Calculations on *CHCHC → *CHCC + *H on Al3Ti(110) (Al-terminated) with harmonic transition-state theory on rev-vdW-DF2 (remark: this method missed its lab check on barriers; the surface itself rearranges; the saddle is mainly another motion than the bond's breaking) yield a log10 of the rate constant of the forward reaction in s⁻¹ at 200 °C of 0.9, a log10 of the rate constant of the forward reaction in s⁻¹ at 300 °C of 3.0, a log10 of the rate constant of the forward reaction in s⁻¹ at 400 °C of 4.6 and a log10 of the reverse rate coefficient in s⁻¹ per surface site at 300 °C, for unit coverages of the reacting species of 3.9. Calculations on the reaction CCHCHCHCCHO* → CCCHCHCCHO* + H* on Mo(111) with harmonic transition-state theory on rev-vdW-DF2 (remark: this method missed its lab check on barriers) yield a log10 of the rate constant of the forward reaction in s⁻¹ at 200 °C of 11.4, a log10 of the rate constant of the forward reaction in s⁻¹ at 300 °C of 11.7, a log10 of the rate constant of the forward reaction in s⁻¹ at 400 °C of 11.9 and a log10 of the reverse rate coefficient in s⁻¹ per surface site at 300 °C, for unit coverages of the reacting species of 4.5. With harmonic transition-state theory on RPBE//rev-vdW-DF2, we obtain for the reaction Rh(acac)2* → Rh(acac)* + acac* on Al/Rh-terminated RhAl(110) (acac: acetylacetonate) (remark: the barrier may be far too high, as the path may not begin at the reactant's lowest pose) a log10 of the rate constant of the forward reaction in s⁻¹ at 200 °C of 13.0, a log10 of the rate constant of the forward reaction in s⁻¹ at 300 °C of 13.1, a log10 of the rate constant of the forward reaction in s⁻¹ at 400 °C of 13.1 and a log10 of the reverse rate coefficient in s⁻¹ per surface site at 300 °C, for unit coverages of the reacting species of 6.3. Calculations on the step SiHN(C(CH3)(NCH(CH3)2))(CH(CH3)2)(ad) → MeC(NiPr)2(ad) + SiH(ad) at the Ni-terminated (100) face of δ-phase Ni2Si (axis convention b < a < c) (iPr-amd: N,N'-diisopropylacetamidinate) with harmonic transition-state theory on rev-vdW-DF2 (remark: this method missed its lab check on barriers) yield a log10 of the rate constant of the forward reaction in s⁻¹ at 200 °C of 3.8, a log10 of the rate constant of the forward reaction in s⁻¹ at 300 °C of 5.4, a log10 of the rate constant of the forward reaction in s⁻¹ at 400 °C of 6.6 and a log10 of the reverse rate coefficient in s⁻¹ per surface site at 300 °C, for unit coverages of the reacting species of 5.9. With harmonic transition-state theory on RPBE//rev-vdW-DF2, we obtain for bond scission in CH3N(CH3)NH* to give N(CH3)2* and NH* on the N-terminated ε-TaN(10-11) slab a log10 of the rate constant of the forward reaction in s⁻¹ at 200 °C of 13.0, a log10 of the rate constant of the forward reaction in s⁻¹ at 300 °C of 13.1, a log10 of the rate constant of the forward reaction in s⁻¹ at 400 °C of 13.1 and a log10 of the reverse rate coefficient in s⁻¹ per surface site at 300 °C, for unit coverages of the reacting species of -13.0. With harmonic transition-state theory on RPBE//rev-vdW-DF2, we obtain for the reaction SiC* → C* + Si* on Ru/Si-terminated CsCl-type RuSi(110) a log10 of the rate constant of the forward reaction in s⁻¹ at 200 °C of 5.4, a log10 of the rate constant of the forward reaction in s⁻¹ at 300 °C of 6.7, a log10 of the rate constant of the forward reaction in s⁻¹ at 400 °C of 7.6 and a log10 of the reverse rate coefficient in s⁻¹ per surface site at 300 °C, for unit coverages of the reacting species of 10.5. With harmonic transition-state theory on rev-vdW-DF2, we obtain for the reaction Rh(cod)(Cp)* → Rh(cyclo[CH2CH2CHCHCH2CHCHCH])(Cp)* + H* on Rh(111) precovered with 1.3 (Cp) per nm² (1.57 nm² cell, cod: 1,5-cyclooctadiene) (remark: this method missed its lab check on clean surfaces' barriers; may be too fast, as any rise to the separated fragments isn't counted) a log10 of the rate constant of the forward reaction in s⁻¹ at 200 °C of 6.9, a log10 of the rate constant of the forward reaction in s⁻¹ at 300 °C of 8.0 and a log10 of the rate constant of the forward reaction in s⁻¹ at 400 °C of 8.8. With harmonic transition-state theory on RPBE//rev-vdW-DF2, we obtain for the reaction SiH3N(CH3)2* → N(CH3)2* + SiH3* on Si-terminated Mo3Si(110) (remark: the barrier may be too low, as DFT didn't follow the whole path) a log10 of the rate constant of the forward reaction in s⁻¹ at 200 °C of -2.4, a log10 of the rate constant of the forward reaction in s⁻¹ at 300 °C of 0.5, a log10 of the rate constant of the forward reaction in s⁻¹ at 400 °C of 2.5, a log10 of the reverse rate coefficient in s⁻¹ per surface site at 300 °C, for unit coverages of the reacting species of 3.4 and a log10 of the reactive sticking coefficient at 300 °C of -9.4. With harmonic transition-state theory on r2SCAN+rVV10//rev-vdW-DF2, we obtain for SiBr2Cl2* → SiBr2Cl* + Cl* on C49 TiSi2(021) (Si-terminated, a < c < b setting) (remark: the same calculation in rev-vdW-DF2 missed its lab check on barriers) a log10 of the rate constant of the forward reaction in s⁻¹ at 200 °C of 5.3, a log10 of the rate constant of the forward reaction in s⁻¹ at 300 °C of 6.6, a log10 of the rate constant of the forward reaction in s⁻¹ at 400 °C of 7.5, a log10 of the reverse rate coefficient in s⁻¹ per surface site at 300 °C, for unit coverages of the reacting species of -5.1 and a log10 of the reactive sticking coefficient at 300 °C of -7.1. With harmonic transition-state theory on RPBE//rev-vdW-DF2, we obtain for cyclo[CCHCHCHCH]_ad + O_ad → cyclo[CCCHCHCH]_ad + OH_ad on the (10-11) surface of Ru a base-10 logarithm of the per-site forward rate constant in s⁻¹ at 200 °C and unit coverages of -2.8, a base-10 logarithm of the per-site forward rate constant in s⁻¹ at 300 °C and unit coverages of 0.0, a base-10 logarithm of the per-site forward rate constant in s⁻¹ at 400 °C and unit coverages of 2.0 and a log10 of the reverse rate coefficient in s⁻¹ per surface site at 300 °C, for unit coverages of the reacting species of 4.3. Calculations on scission of SiF2I* into SiFI* and F* on the (011) face of IrSi terminated by Si (axes b < a < c) with harmonic transition-state theory on RPBE//rev-vdW-DF2 yield a log10 of the rate constant of the forward reaction in s⁻¹ at 200 °C of 7.3, a log10 of the rate constant of the forward reaction in s⁻¹ at 300 °C of 8.2, a log10 of the rate constant of the forward reaction in s⁻¹ at 400 °C of 8.8 and a log10 of the reverse rate coefficient in s⁻¹ per surface site at 300 °C, for unit coverages of the reacting species of 3.3. With harmonic transition-state theory on rev-vdW-DF2, we obtain for CH2C(CH2)NCH(ads) → CH2C(CH2)N(ads) + CH(ads) on CoSi2(111) with Si termination (remark: this method missed its lab check on barriers) a log10 of the rate constant of the forward reaction in s⁻¹ at 200 °C of 4.3, a log10 of the rate constant of the forward reaction in s⁻¹ at 300 °C of 5.8, a log10 of the rate constant of the forward reaction in s⁻¹ at 400 °C of 6.9 and a log10 of the reverse rate coefficient in s⁻¹ per surface site at 300 °C, for unit coverages of the reacting species of 7.3. With harmonic transition-state theory on optB88-vdW//rev-vdW-DF2, we obtain for the reaction TaHCp2* → TaH(Cp)* + (Cp)* on Si-terminated TaSi2(10-12) (remark: the same calculation in rev-vdW-DF2 missed its lab check on barriers; the barrier may be far too high, as the path may not begin at the reactant's lowest pose) a log10 of the rate constant of the forward reaction in s⁻¹ at 200 °C of 2.4, a log10 of the rate constant of the forward reaction in s⁻¹ at 300 °C of 4.2, a log10 of the rate constant of the forward reaction in s⁻¹ at 400 °C of 5.5 and a log10 of the reverse rate coefficient in s⁻¹ per surface site at 300 °C, for unit coverages of the reacting species of -4.1. With harmonic transition-state theory on r2SCAN+rVV10//rev-vdW-DF2, we obtain for the reaction Al(C2H5)2(acac)* → Al(C2H5)2* + acac* on Al/Sc-terminated Al3Sc(111) (acac: acetylacetonate) (remark: the same calculation in rev-vdW-DF2 missed its lab check on barriers; DFT didn't follow the whole path) a log10 of the rate constant of the forward reaction in s⁻¹ at 200 °C of 7.9, a log10 of the rate constant of the forward reaction in s⁻¹ at 300 °C of 8.8, a log10 of the rate constant of the forward reaction in s⁻¹ at 400 °C of 9.5, a log10 of the reverse rate coefficient in s⁻¹ per surface site at 300 °C, for unit coverages of the reacting species of 6.4 and a log10 of the reactive sticking coefficient at 300 °C of 0.0. With harmonic transition-state theory on rev-vdW-DF2, we obtain for the reaction Al(CH3CH(CH2)CH3)2(CH3CH(CH3)O)* → Al(CH3CH(CH2)CH3)(CH3CH(CH3)O)* + CH3CH(CH2)CH3* on Al-terminated γ-TiAl(110) (remark: this method missed its lab check on barriers) a log10 of the rate constant of the forward reaction in s⁻¹ at 200 °C of 11.7, a log10 of the rate constant of the forward reaction in s⁻¹ at 300 °C of 11.9, a log10 of the rate constant of the forward reaction in s⁻¹ at 400 °C of 12.0, a log10 of the reverse rate coefficient in s⁻¹ per surface site at 300 °C, for unit coverages of the reacting species of 9.5 and a log10 of the reactive sticking coefficient at 300 °C of 0.0. With harmonic transition-state theory on rev-vdW-DF2, we obtain for SiIOC(CH3)(CHC(CH3)(O))* → acac* + SiI* on Co/Si-terminated CoSi(100) (acac: acetylacetonate) (remark: this method missed its lab check on barriers; close to its periodic image, so may depend on the cell's size; the saddle has no imaginary mode on a rigid slab; the barrier may be too low, as DFT didn't follow the whole path) a log10 of the rate constant of the forward reaction in s⁻¹ at 200 °C of 3.3, a log10 of the rate constant of the forward reaction in s⁻¹ at 300 °C of 5.0 and a log10 of the rate constant of the forward reaction in s⁻¹ at 400 °C of 6.2. With harmonic transition-state theory on rev-vdW-DF2, we obtain for loss of one H from BHOC(CH3)(CHC(CH3)(O))* to form BOC(CH3)(CHC(CH3)(O))* and H* on iridium (211) (remark: this method missed its lab check on barriers) a log10 of the rate constant of the forward reaction in s⁻¹ at 200 °C of 10.0, a log10 of the rate constant of the forward reaction in s⁻¹ at 300 °C of 10.6, a log10 of the rate constant of the forward reaction in s⁻¹ at 400 °C of 11.0 and a log10 of the reverse rate coefficient in s⁻¹ per surface site at 300 °C, for unit coverages of the reacting species of 1.3. With harmonic transition-state theory on optB88-vdW//rev-vdW-DF2, we obtain for *CH4 → *CH3 + *H on Al3Ta(110) (Al-terminated) (remark: the same calculation in rev-vdW-DF2 missed its lab check on barriers) a log10 of the rate constant of the forward reaction in s⁻¹ at 200 °C of -5.7, a log10 of the rate constant of the forward reaction in s⁻¹ at 300 °C of -2.9, a log10 of the rate constant of the forward reaction in s⁻¹ at 400 °C of -0.8, a log10 of the reverse rate coefficient in s⁻¹ per surface site at 300 °C, for unit coverages of the reacting species of 2.2 and a log10 of the reactive sticking coefficient at 300 °C of -14.0. Calculations on CuCl* + H* → Cu* + HCl* on Cu(111) with harmonic transition-state theory on RPBE//rev-vdW-DF2 (remark: only an estimate, as no saddle converged) yield a base-10 logarithm of the per-site forward rate constant in s⁻¹ at 200 °C and unit coverages of 3.8, a base-10 logarithm of the per-site forward rate constant in s⁻¹ at 300 °C and unit coverages of 5.7, a base-10 logarithm of the per-site forward rate constant in s⁻¹ at 400 °C and unit coverages of 7.1 and a log10 of the reverse rate coefficient in s⁻¹ per surface site at 300 °C, for unit coverages of the reacting species of 11.6. With harmonic transition-state theory on RPBE//rev-vdW-DF2, we obtain for the reaction Ni(CH2CHCH2)(Cp)* → Ni(cyclo[CCHCHCHCH])(CH2CHCH2)* + H* on Al/Ni-terminated NiAl(110) precovered with 12.8 Al per nm² (supercell area of 0.94 nm²) a log10 of the rate constant of the forward reaction in s⁻¹ at 200 °C of 3.1, a log10 of the rate constant of the forward reaction in s⁻¹ at 300 °C of 4.8, a log10 of the rate constant of the forward reaction in s⁻¹ at 400 °C of 6.0 and a log10 of the reactive sticking coefficient at 300 °C of -13.3. With harmonic transition-state theory on r2SCAN+rVV10//rev-vdW-DF2, we obtain for the reaction Al(acac)(CH3)* → Al(acac)* + CH3* on Al/Ir-terminated IrAl(110) (acac: acetylacetonate) (remark: the same calculation in rev-vdW-DF2 missed its lab check on barriers) a log10 of the rate constant of the forward reaction in s⁻¹ at 200 °C of 6.2, a log10 of the rate constant of the forward reaction in s⁻¹ at 300 °C of 7.8, a log10 of the rate constant of the forward reaction in s⁻¹ at 400 °C of 8.9 and a log10 of the reverse rate coefficient in s⁻¹ per surface site at 300 °C, for unit coverages of the reacting species of 7.4. Calculations on the reaction cyclo[C(CH2CH3)(SiCl)CHCHCHCH]* → (EtCp)* + SiCl* on Ni/Si-terminated NiSi(010) (axes b < a < c) with harmonic transition-state theory on RPBE//rev-vdW-DF2 yield a log10 of the rate constant of the forward reaction in s⁻¹ at 200 °C of 5.6, a log10 of the rate constant of the forward reaction in s⁻¹ at 300 °C of 6.9, a log10 of the rate constant of the forward reaction in s⁻¹ at 400 °C of 7.9 and a log10 of the reverse rate coefficient in s⁻¹ per surface site at 300 °C, for unit coverages of the reacting species of 1.2. Calculations on *CH2NH2 → *CH2NH + *H on t-WSi2(112) (tetragonal phase, Si-terminated) with harmonic transition-state theory on optB88-vdW//rev-vdW-DF2 (remark: the same calculation in rev-vdW-DF2 missed its lab check on barriers) yield a log10 of the rate constant of the forward reaction in s⁻¹ at 200 °C of 3.7, a log10 of the rate constant of the forward reaction in s⁻¹ at 300 °C of 5.3, a log10 of the rate constant of the forward reaction in s⁻¹ at 400 °C of 6.4 and a log10 of the reverse rate coefficient in s⁻¹ per surface site at 300 °C, for unit coverages of the reacting species of 1.0. With harmonic transition-state theory on RPBE//rev-vdW-DF2, we obtain for Si3H8* dissociation to SiH3SiH2* and SiH3* on the Si termination of ZrSi2(021) (c < a < b setting) (remark: a pose with a barely broken bond is lower; the saddle is mainly another motion than the bond's breaking; the reactant is unbound in this method, so this means little) a log10 of the rate constant of the forward reaction in s⁻¹ at 200 °C of 10.0, a log10 of the rate constant of the forward reaction in s⁻¹ at 300 °C of 10.3 and a log10 of the rate constant of the forward reaction in s⁻¹ at 400 °C of 10.5. Calculations on the elementary step *HF → *F + *H on W(110) with harmonic transition-state theory on optB88-vdW//rev-vdW-DF2 (remark: the same calculation in rev-vdW-DF2 missed its lab check on barriers) yield a log10 of the rate constant of the forward reaction in s⁻¹ at 200 °C of 12.1, a log10 of the rate constant of the forward reaction in s⁻¹ at 300 °C of 12.1, a log10 of the rate constant of the forward reaction in s⁻¹ at 400 °C of 12.1, a log10 of the reverse rate coefficient in s⁻¹ per surface site at 300 °C, for unit coverages of the reacting species of -1.5 and a log10 of the reactive sticking coefficient at 300 °C of -0.1. With harmonic transition-state theory on rev-vdW-DF2, we obtain for HCO(ads) → CH(ads) + O(ads) on hexagonal MoSi2(10-11) (Si termination) (remark: this method missed its lab check on barriers) a log10 of the rate constant of the forward reaction in s⁻¹ at 200 °C of 8.7, a log10 of the rate constant of the forward reaction in s⁻¹ at 300 °C of 9.5, a log10 of the rate constant of the forward reaction in s⁻¹ at 400 °C of 10.0 and a log10 of the reverse rate coefficient in s⁻¹ per surface site at 300 °C, for unit coverages of the reacting species of 0.3. Calculations on the surface reaction SiF3N(CH3)2(a) → N(CH3)2(a) + SiF3(a) on Si-terminated MnP-structured RhSi(011) (axes b < a < c) with harmonic transition-state theory on r2SCAN+rVV10//rev-vdW-DF2 (remark: the same calculation in rev-vdW-DF2 missed its lab check on barriers) yield a log10 of the rate constant of the forward reaction in s⁻¹ at 200 °C of 10.2, a log10 of the rate constant of the forward reaction in s⁻¹ at 300 °C of 10.5, a log10 of the rate constant of the forward reaction in s⁻¹ at 400 °C of 10.8, a log10 of the reverse rate coefficient in s⁻¹ per surface site at 300 °C, for unit coverages of the reacting species of 4.1 and a log10 of the reactive sticking coefficient at 300 °C of 0.0. Calculations on the elementary step CH2OH* → HCHO* + H* on β-Mo2N(001) (Mo/N termination) with harmonic transition-state theory on RPBE//rev-vdW-DF2 (remark: the program warned about an electronic state) yield a log10 of the rate constant of the forward reaction in s⁻¹ at 200 °C of 7.0, a log10 of the rate constant of the forward reaction in s⁻¹ at 300 °C of 8.0 and a log10 of the rate constant of the forward reaction in s⁻¹ at 400 °C of 8.7. Calculations on the formation of CH2C* and H* from adsorbed CH2CH on (010)-oriented ScSi with Sc/Si surface termination (Miller indices for c < a < b) with harmonic transition-state theory on r2SCAN+rVV10//rev-vdW-DF2 (remark: the same calculation in rev-vdW-DF2 missed its lab check on barriers) yield a log10 of the rate constant of the forward reaction in s⁻¹ at 200 °C of 4.5, a log10 of the rate constant of the forward reaction in s⁻¹ at 300 °C of 6.0, a log10 of the rate constant of the forward reaction in s⁻¹ at 400 °C of 7.1 and a log10 of the reverse rate coefficient in s⁻¹ per surface site at 300 °C, for unit coverages of the reacting species of 5.9. Calculations on CH3NHCH(ads) → CH3NHC(ads) + H(ads) on the Ni(111) surface with harmonic transition-state theory on rev-vdW-DF2 (remark: this method missed its lab check on barriers) yield a log10 of the rate constant of the forward reaction in s⁻¹ at 200 °C of 13.0, a log10 of the rate constant of the forward reaction in s⁻¹ at 300 °C of 13.1, a log10 of the rate constant of the forward reaction in s⁻¹ at 400 °C of 13.1 and a log10 of the reverse rate coefficient in s⁻¹ per surface site at 300 °C, for unit coverages of the reacting species of 4.9. With harmonic transition-state theory on rev-vdW-DF2, we obtain for the reaction Al(CH3CH(CH2)CH3)2(acac)* → Al(CH3CH(CH2)CH3)(acac)* + CH3CH(CH2)CH3* on Al-terminated θ-CuAl2(001) (acac: acetylacetonate) (remark: this method missed its lab check on barriers; the saddle has no imaginary mode on a rigid slab) a log10 of the rate constant of the forward reaction in s⁻¹ at 200 °C of 6.1, a log10 of the rate constant of the forward reaction in s⁻¹ at 300 °C of 7.3, a log10 of the rate constant of the forward reaction in s⁻¹ at 400 °C of 8.2, a log10 of the reverse rate coefficient in s⁻¹ per surface site at 300 °C, for unit coverages of the reacting species of 3.4 and a log10 of the reactive sticking coefficient at 300 °C of 0.0. With harmonic transition-state theory on RPBE//rev-vdW-DF2, we obtain for the reaction Nb(N(CH3)2)2* → Nb(CH3NCH2)(N(CH3)2)* + H* on Si-terminated NbSi2(10-12) a log10 of the rate constant of the forward reaction in s⁻¹ at 200 °C of 3.3, a log10 of the rate constant of the forward reaction in s⁻¹ at 300 °C of 5.2, a log10 of the rate constant of the forward reaction in s⁻¹ at 400 °C of 6.5 and a log10 of the reverse rate coefficient in s⁻¹ per surface site at 300 °C, for unit coverages of the reacting species of 5.2.